Calculated properties

Formula, Case, Functional, Ground-state q_Bader(N) [e], Defect-induced change in the Bader charge on nitrogen [e]
GaN (gallium mononitride), "pair made of the Ga vacancy and a Si dopant on a Ga site (V_Ga–Si_Ga), charge -2, atom: N with 3 Ga at 1.84 to 1.85 Å, 2.1 Å from the defect", r²SCAN, -1.58, 0.03